V$_{2}$CdZnO$_{7}$ in No. 5 / DFT (PBEsol) / mean nearest-neighbour (NN) distance of cadmium for a coordination number of 6: 2.321 Å / mean nearest-neighbour (NN) distance of zinc for a coordination number of 6: 2.104 Å
Cd$_{2}$Zn$_{2}$RhY in No. 44 / DFT (PBEsol) / mean nearest-neighbour (NN) distance of cadmium for a coordination number of 6: 2.670 Å
Hg$_{3}$CdMgO$_{5}$ in No. 8 / DFT (r2SCAN) / mean nearest-neighbour (NN) distance of cadmium for a coordination number of 6: 2.376 Å / mean nearest-neighbour (NN) distance of mercury for a coordination number of 6: 2.462 Å
Sn$_{3}$CdAt$_{8}$ in No. 6 / r2SCAN+rVV10 / mean nearest-neighbour (NN) distance of cadmium for a coordination number of 6: 3.116 Å / mean nearest-neighbour (NN) distance of tin for a coordination number of 6: 3.254 Å
PbCd$_{2}$Sn$_{2}$SeTe$_{4}$ in No. 65 / DFT (r2SCAN) / mean nearest-neighbour (NN) distance of cadmium for a coordination number of 6: 3.101 Å
Cd2V2O7 in C2/m / hybrid DFT (HSE06) / mean nearest-neighbour (NN) distance of cadmium for a coordination number of 6: 2.320 Å
Sn$_{2}$CdZnS$_{2}$Cl$_{4}$ in No. 12 / r2SCAN+rVV10 / mean nearest-neighbour (NN) distance of cadmium for a coordination number of 6: 2.660 Å / mean nearest-neighbour (NN) distance of zinc for a coordination number of 6: 2.543 Å